Calculated properties

We ran BEEF-vdW on rescaled rev-vdW-DF2 geometries on a single substitutional N impurity in the surface plane of Rh(110) (N relaxes off the site) (remark: the same calculation in rev-vdW-DF2 missed its lab check on pure metals; metastable, as the impurity lies lower away from the site) and found that its substitution energy (N taken from gaseous NH3 minus 3/2 H2, Rh returned to solid Rh) is 1.38 eV and its segregation energy (from the like site 5.2 Å deep, negative if this site is favored) is -2.04 eV.
We ran r2SCAN+rVV10 on rescaled rev-vdW-DF2 geometries on a single substitutional Nb impurity in the surface plane of Mo(110) (remark: the same calculation in rev-vdW-DF2 missed its lab check on pure metals) and found that its substitution energy (Nb taken from solid Nb, Mo returned to solid Mo) is -0.61 eV and its segregation energy (from the like site 4.4 Å deep, negative if this site is favored) is -0.17 eV.
When Ge in place of one Si atom in the top plane of the Si-terminated IrSi(011) surface (axes b < a < c) is calculated with RPBE on rescaled rev-vdW-DF2 geometries (remark: the same calculation in rev-vdW-DF2 missed its lab check on pure metals), the substitution energy (Ge taken from solid Ge, Si returned to solid Si) is 0.32 eV and the segregation energy (from the like site 4.5 Å deep, negative if this site is favored) is -0.52 eV.
When the As_Mo defect 3.1 Å beneath the Si-terminated surface of tetragonal MoSi2(112) (As relaxes off the site) is calculated with r2SCAN+rVV10 on rescaled rev-vdW-DF2 geometries (remark: the same calculation in rev-vdW-DF2 missed its lab check on pure metals), the substitution energy (As taken from gaseous AsH3 minus 3/2 H2, Mo returned to solid Mo) is 3.98 eV and the segregation energy (from the like site 5.0 Å deep, negative if this site is favored) is -0.91 eV.
When C in place of one Ru atom in the top plane of the Ru(10-11) surface (C relaxes off the site) is calculated with BEEF-vdW on rescaled rev-vdW-DF2 geometries (remark: the same calculation in rev-vdW-DF2 missed its lab check on pure metals), the substitution energy (C taken from gaseous CH4 minus 2 H2, Ru returned to solid Ru) is 2.01 eV and the segregation energy (from the like site 4.4 Å deep, negative if this site is favored) is -2.51 eV.
We ran BEEF-vdW on rescaled rev-vdW-DF2 geometries on a single C-for-Si substitution 3.5 Å beneath the terminating Ni layer of δ-Ni2Si(100) (axes b < a < c) (remark: the same calculation in rev-vdW-DF2 missed its lab check on pure metals; the clean slab may be magnetic) and found that its substitution energy (C taken from gaseous CH4 minus 2 H2, Si returned to solid Si) is 4.37 eV.
We ran r2SCAN+rVV10 on rescaled rev-vdW-DF2 geometries on I in place of one Al atom 4.2 Å below the Al/Ni-terminated NiAl(110) surface (remark: the same calculation in rev-vdW-DF2 missed its lab check on pure metals) and found that its substitution energy (I taken from gaseous HI minus ½ H2, Al returned to solid Al) is 5.17 eV.
When one Ru-for-Al substitution 5.8 Å deep in RuAl(100) with Al termination is calculated with r2SCAN+rVV10 on rescaled rev-vdW-DF2 geometries (remark: the same calculation in rev-vdW-DF2 missed its lab check on pure metals; magnetic, but relaxed without spin), the substitution energy (Ru taken from solid Ru, Al returned to solid Al) is 2.41 eV.
We ran RPBE on rescaled rev-vdW-DF2 geometries on Nb incorporated at one Si lattice site in the uppermost plane of the Si-terminated (111) facet of C54 TiSi2 (axes a < b < c, Nb relaxes off the site) (remark: the same calculation in rev-vdW-DF2 missed its lab check on pure metals; the clean surface is partly reconstructed) and found that its substitution energy (Nb taken from solid Nb, Si returned to solid Si) is 1.34 eV and its segregation energy (from the like site 4.4 Å deep, negative if this site is favored) is -0.07 eV.
When the NiSi(111) slab with one Rh atom substituted at the Ni site 4.0 Å below its Ni/Si-terminated surface (axes b < a < c) is calculated with BEEF-vdW on rescaled rev-vdW-DF2 geometries (remark: the same calculation in rev-vdW-DF2 missed its lab check on pure metals), the substitution energy (Rh taken from solid Rh, Ni returned to ferromagnetic solid Ni) is -0.46 eV.
When Ru_Cu in Cu(111) (site depth 2.1 Å) is calculated with rev-vdW-DF2 (remark: this method missed its lab check on pure metals), the substitution energy (Ru taken from solid Ru, Cu returned to solid Cu) is 1.16 eV and the segregation energy (from the like site 4.1 Å deep, negative if this site is favored) is 0.17 eV.
We ran RPBE on rescaled rev-vdW-DF2 geometries on F in place of one Pt atom 4.6 Å below the Pt(111) surface (remark: the same calculation in rev-vdW-DF2 missed its lab check on pure metals) and found that its substitution energy (F taken from gaseous HF minus ½ H2, Pt returned to solid Pt) is 3.25 eV.
We ran BEEF-vdW on rescaled rev-vdW-DF2 geometries on S in place of one W atom 5.1 Å below the Si-terminated tetragonal WSi2(112) surface (S relaxes off the site) (remark: the same calculation in rev-vdW-DF2 missed its lab check on pure metals) and found that its substitution energy (S taken from gaseous H2S minus H2, W returned to solid W) is 4.43 eV.
We ran RPBE on rescaled rev-vdW-DF2 geometries on Mo in place of one Co atom 0.1 Å below the Co/Si-terminated CoSi(100) surface (remark: the same calculation in rev-vdW-DF2 missed its lab check on pure metals; the clean slab may be magnetic) and found that its substitution energy (Mo taken from solid Mo, Co returned to ferromagnetic solid Co) is 1.18 eV.
We ran r2SCAN+rVV10 on rescaled rev-vdW-DF2 geometries on Sn in place of one Cu atom 3.5 Å below the Al-terminated θ-CuAl2(001) surface (remark: the same calculation in rev-vdW-DF2 missed its lab check on pure metals) and found that its substitution energy (Sn taken from solid α-Sn, Cu returned to solid Cu) is 2.41 eV.
When P in place of one Ir atom 3.8 Å below the Ir(100) surface is calculated with BEEF-vdW on rescaled rev-vdW-DF2 geometries (remark: the same calculation in rev-vdW-DF2 missed its lab check on pure metals; the real surface reconstructs, unlike this one), the substitution energy (P taken from gaseous PH3 minus 3/2 H2, Ir returned to solid Ir) is 1.22 eV.